[r2SCAN molecular dynamics] Si(100)-(2×1):F with one F per dimer Si atom, recoil ejection of SiF from the surface, kick along the outward normal to the group SiF as a whole, which has 3 Si-Si bonds to the surface and whose Si lies 1.51 Å below the highest atom, 1.18 nm² cell at 0 K, one trajectory after a recoil of 8.553 eV: change in potential energy ΔU at t = 8.97 fs = 0.99 eV, change in potential energy ΔU at t = 18.77 fs = 2.93 eV, change in potential energy ΔU at t = 30.52 fs = 4.58 eV, change in potential energy ΔU at t = 45.05 fs = 5.27 eV, change in potential energy ΔU at t = 60.59 fs = 5.59 eV, change in potential energy ΔU at t = 80 fs = 6.03 eV
[r2SCAN molecular dynamics] clean Pt(111) surface, one impact of a neutral 6.8 eV Xe atom, incident at 45° from the normal, on a line that passes 1.08 Å from Pt at the top and 1.87 Å from Pt at the top, slab at 0 K, depths below the host's highest atom, negative above it (remark: one trajectory, not a mean): change in potential energy ΔU at t = 1.3 fs = -0.07 eV, change in potential energy ΔU at t = 24 fs = -0.11 eV, change in potential energy ΔU at t = 44.4 fs = -0.11 eV, change in potential energy ΔU at t = 64.8 fs = 0.02 eV, change in potential energy ΔU at t = 85.7 fs = 0.65 eV, change in potential energy ΔU at t = 108.3 fs = 1.85 eV
[r2SCAN molecular dynamics] clean W(100) surface, one impact of a neutral 25 eV He atom, incident along the normal, on a line that passes 0.35 Å from W 1.5 Å below the top and 1.87 Å from W 3.1 Å below the top, slab at 0 K, depths below the host's highest atom, negative above it (remark: one trajectory, not a mean): change in potential energy ΔU at t = 0.4 fs = 0.11 eV, change in potential energy ΔU at t = 2.3 fs = 0.36 eV, change in potential energy ΔU at t = 4.1 fs = 0.98 eV, change in potential energy ΔU at t = 6.1 fs = 2.22 eV, change in potential energy ΔU at t = 8.1 fs = 3.93 eV, change in potential energy ΔU at t = 10.2 fs = 15.04 eV
[r2SCAN molecular dynamics] fluorinated monoclinic HfO2(-111) surface with 18.3 F atoms per nm², one impact of a neutral 25 eV Ar atom, incident along the normal, aimed at a point 0.1 Å from the highest Hf atom, on a line that passes 0.54 Å from F 1.8 Å above the top and 0.10 Å from Hf at the top, slab at 0 K, depths below the host's highest atom, negative above it (remark: one trajectory, not a mean): change in potential energy ΔU at t = 1.2 fs = 0.00 eV, change in potential energy ΔU at t = 7.1 fs = 0.14 eV, change in potential energy ΔU at t = 13.1 fs = 1.90 eV, change in potential energy ΔU at t = 19.7 fs = 8.51 eV, change in potential energy ΔU at t = 21.4 fs = 9.07 eV, change in potential energy ΔU at t = 30.5 fs = 4.45 eV